Simulation summary

| Crystal | Symmetry | System | Method | Remark | Result |
|---|---|---|---|---|---|
| clean Pt(111) surface | - | one impact of a neutral 4 eV Xe atom, incident at 45° from the normal, on a line that passes 1.71 Å from Pt at the top and 0.47 Å from Pt at the top, slab at 0 K, depths below the host's highest atom, negative above it | r2SCAN molecular dynamics | one trajectory, not a mean | kinetic energy of the slab (at 142.2 fs) 0.25 eV; kinetic energy of the slab (at 172.2 fs) 0.65 eV; kinetic energy of the slab (at 244.2 fs) 0.44 eV; kinetic energy of the slab (at 304.2 fs) 0.52 eV; kinetic energy of the slab (at 364.2 fs) 0.68 eV; kinetic energy of the slab (at 430.2 fs) 0.53 eV |
| gaseous BCl3 | - | name: boron trichloride | ωB97X-D3(BJ) | - | Hirshfeld charge on the B atom 0.16 e; Hirshfeld charge on each Cl atom -0.05 e |
| a single Ru adatom on Mo(110) with In in a quarter of its top layer | - | - | r2SCAN+rVV10 | the added element's arrangement is assumed | distance to the nearest Mo atom (at its lowest site) 2.41 Å; height above the clean surface's outermost atom (at its lowest site) 1.11 Å; Bader charge (at its lowest site) -0.61 e; magnitude of its Hirshfeld spin moment (at its lowest site) 0.00 μB |
| monoclinic HfO2 | #14 | Br_O center, in its lowest form at each charge | hybrid DFT (HSE06) | not checked against measurements | transition level above valence band (+1/0) 5.24 eV; pressure coefficient of the transition level's height above the valence band (+1/0) 11 meV/GPa; pressure coefficient of the transition level's depth below the conduction band (+1/0) -11 meV/GPa |
| a-Al2O3 (7.2 OH/nm²) | - | reaction O-H* + Hf(NMe2)4 → O-Hf(NMe2)3* + HNMe2 (Hf(NMe2)4 = tetrakis(dimethylamido)hafnium) at a full inhibitor layer of acetic acid (bound by AcOH + OH* → C2H3O2* + H2O; 5.4 per nm²), less one molecule per cell,, 1.11 nm² cell, gas at 10 Pa | transition-state theory on rev-vdW-DF2//r2SCAN+rVV10 | not checked against measurements; from a constrained structure, not a true saddle; one patch of a glass that a learned potential made; the reference layer relaxed to a lower form; the slab has a lower form; with estimated vibrations | log10 of the net rate per site in s⁻¹, ignoring competing reactions (150 °C) -25.8; log10 of the net rate per site in s⁻¹, ignoring competing reactions (250 °C) -22.0; log10 of the net rate per site in s⁻¹, ignoring competing reactions (350 °C) -19.4 |
| gas-phase ion-pair formation e⁻ + ScH(OMe)2 → Sc(OMe)2⁺ + H⁻ + e⁻ | - | - | B2GP-PLYP-D3(BJ)//ωB97X-D3(BJ) | not checked against measurements | thermochemical threshold energy at 0 K 8.19 eV |
| methyl-terminated amorphous SiO2 with residual OH (2.8 Si-CH3 and 1.4 OH per nm²), a model of SiOCH | - | tricarbonyl(trimethylenemethane)ruthenium adsorbed on a full inhibitor layer of benzoic acid (bound by PhCOOH + OH* → C7H5O2* + H2O; 0.7 per nm²), 1.45 nm² cell | transition-state theory on ωB97M-V//r2SCAN+rVV10 | not checked against measurements; one patch of a glass that a learned potential made; the slab may have a lower form; with estimated vibrations | Arrhenius activation energy of molecular desorption (250 °C) 0.54 eV; log10 of the rate constant of molecular desorption in s⁻¹ (150 °C) 11.1; log10 of the rate constant of molecular desorption in s⁻¹ (250 °C) 12.3 |
| dissociative (e,2e) reaction of gas-phase YCl leading to Cl⁺ and atomic Y | - | - | PBE0-D3(BJ)//ωB97X-D3(BJ) | not checked against measurements; an atom's spin-orbit lowering may be too small | thermochemical threshold energy at 0 K 18.10 eV |
| reactant complex of the gas-phase protolysis Pt(acac)2 + HCl → Pt(acac)Cl + Hacac | - | singlet; Hacac: acetylacetone (enol), acac: acetylacetonate | ωB97X-D3(BJ) | - | Pt-O distance (bond that the reaction breaks) 1.99 Å; Pt-O Mayer bond order (bond that the reaction breaks) 1.16; H-Cl distance (bond that the reaction breaks) 1.30 Å; H-Cl Mayer bond order (bond that the reaction breaks) 0.93; Pt-Cl distance (bond that the reaction forms) 4.52 Å; Pt-Cl Mayer bond order (bond that the reaction forms) 0.00 |
| TS1 structure for attack of HF on Si(NH2)3-N(CH3)2 (a molecular model of SiCN) leading to Si–N cleavage in water | - | 3 further explicit waters, etchant at 1 mol/L, associative path; at this point: Si-F forms | ωB97M-V/SMD//B3LYP-D4 | - | Si-N Wiberg bond order (bond to the leaving group) 0.48; intrinsic atomic orbital charge on the central Si 1.73 e; intrinsic atomic orbital charge on the leaving N -0.49 e; Si-F Wiberg bond order (forming bond) 0.18 |
| H-covered InP(001)-2×2 | - | reaction GaCH3(g) + H* → GaH(CH3)* (insertion in a surface bond) at a surface P atom, one H on each dimer, 1.39 nm² cell | rev-vdW-DF2//r2SCAN+rVV10 | not checked against measurements | activation barrier (from the adsorbed state) 0.37 eV; transition-state energy (relative to the separated reactants) -0.29 eV; reverse barrier 1.12 eV |
| beta-Ga2O3 | C2/m | Cr on Ga's site, on the Ga site with 6 O neighbours at a mean 2.00 Å, net spin 1 μB at charge +2 and 2 μB at charge +1, in a metastable form at charge +2 | HISS | may be a broken-symmetry spin state; the carrier changes its orbital on the way; such barriers missed their lab check, and real ones can be far lower | Marcus capture barrier (electron capture at charge +2) 2.25 eV |